Computed values

| compound | symmetry | theory | remark | formation energy [eV per atom] |
|---|---|---|---|---|
| HfNb2Mn3 | P4/mmm, #123 | r2SCAN | - | 0.0 |
| Rb2SeBr4I2 | C2/m, #12 | LDA | doubtful: it includes the strain energy of another functional's geometry | -1.1 |
| HfRh2Fe | P4/mmm, #123 | MACE-MPA-0 (machine-learned potential) | not the ground state | -0.6 |
| Cs2Li4AsSb | Pmm2 | PBEsol+D3 | - | -0.6 |